Computed values

high-temperature La2WO6, -1.5% biaxial strain in the (001) plane; DFT-r2SCAN (remark: without LO-TO splitting); highest zone-center phonon frequency: 895 cm-1
iron boride Fe3B (space group I-42m, tetragonal); MACE-MPA-0 (machine-learned potential) (remark: without LO-TO splitting); highest zone-center phonon frequency: 510 cm-1
ordered Mo0.5W0.5O3 (space group P4mm, tetragonal), -2% biaxial strain in the (001) plane; DFT-r2SCAN (remark: without LO-TO splitting); highest zone-center phonon frequency: 1087 cm-1
Sc-Hf-Fe compound Sc2Hf3Fe (space group P63/mmc, hexagonal); SevenNet-l3i5 (machine-learned potential) (remark: without LO-TO splitting); highest zone-center phonon frequency: 240 cm-1
Ni-Zn-Cu compound NiZn2Cu4 (space group R3m, rhombohedral); SevenNet-0 (machine-learned potential) (remark: without LO-TO splitting); highest zone-center phonon frequency: 264 cm-1
strontium zirconium titanium oxide Sr2ZrTiO6 (space group P21/c, monoclinic); SevenNet-0 (machine-learned potential) (remark: without LO-TO splitting); highest zone-center phonon frequency: 773 cm-1
ordered CdSe0.5Te0.5 (space group P-4m2, tetragonal), +3% uniaxial strain along [100], other dimensions held; DFT-PBEsol (remark: without LO-TO splitting); highest zone-center phonon frequency: 161 cm-1
EuCoRh4P2 (space group Immm); DFT-PBEsol (remark: without LO-TO splitting); highest zone-center phonon frequency: 424 cm-1
C7H8O2Te (space group P-1), at 4 GPa; rVV10 (remark: without LO-TO splitting); highest zone-center phonon frequency: 3166 cm-1
Ta-V-Co compound Ta4VCo5 (space group P4/mmm, tetragonal); MACE-MPA-0 (machine-learned potential) (remark: without LO-TO splitting); highest zone-center phonon frequency: 200 cm-1
strontium titanium iron oxide Sr3TiFe2O9 (space group P4/mmm, tetragonal); PET-OMat-S (machine-learned potential) (remark: without LO-TO splitting); highest zone-center phonon frequency: 630 cm-1
Sb2Se2S (space group R3m, rhombohedral); vdW-DF-cx (remark: without LO-TO splitting); highest zone-center phonon frequency: 253 cm-1
TiTa2C (space group Cmmm); MACE-MPA-0 (machine-learned potential) (remark: without LO-TO splitting); highest zone-center phonon frequency: 569 cm-1
Sc-Pt-Cd compound ScPt6Cd (space group P4/mmm, tetragonal); SevenNet-l3i5 (machine-learned potential) (remark: without LO-TO splitting); highest zone-center phonon frequency: 238 cm-1
Fe-Ir-Ni compound Fe2Ir4Ni3 (space group C2/m, monoclinic); PET-OMat-S (machine-learned potential) (remark: not the ground state; without LO-TO splitting); highest zone-center phonon frequency: 243 cm-1
CdGaAsSe (space group R3m, rhombohedral); DFT-PBEsol (remark: without LO-TO splitting); highest zone-center phonon frequency: 245 cm-1